First-principles data

CH2CHOH adsorbed on the Ni(111) surface was studied in rev-vdW-DF2, where its shortest C-Ni distance (adsorbate C, surface Ni) equals 2.00 Å, its max. C-H bond length (adsorbate) equals 1.13 Å, its C–C bond length in the adsorbate equals 1.45 Å, its internal C-O bond length of the adsorbate equals 1.36 Å and its internal O-H bond length of the adsorbate equals 0.99 Å.

Within rev-vdW-DF2, CH3CH(CH3)NC(CH3)NC(CH3)CH3 adsorbed on NiAl(110) exposing both Al and Ni atoms is found to have a shortest C-Ni distance (adsorbate C, surface Ni) of 2.08 Å, a shortest N-Al distance (adsorbate N, surface Al) of 1.97 Å, a shortest N-Ni distance (adsorbate N, surface Ni) of 2.14 Å, a max. C-C bond length (adsorbate) of 1.54 Å and a max. C-N bond length (adsorbate) of 1.51 Å.

CH2CCH2 on δ-Ni2Si(100), Ni-terminated, in the b < a < c axis setting was studied in rev-vdW-DF2, where its shortest C-Ni distance (adsorbate C, surface Ni) equals 2.00 Å, its max. C-H bond length (adsorbate) equals 1.10 Å and its max. C-C bond length (adsorbate) equals 1.40 Å.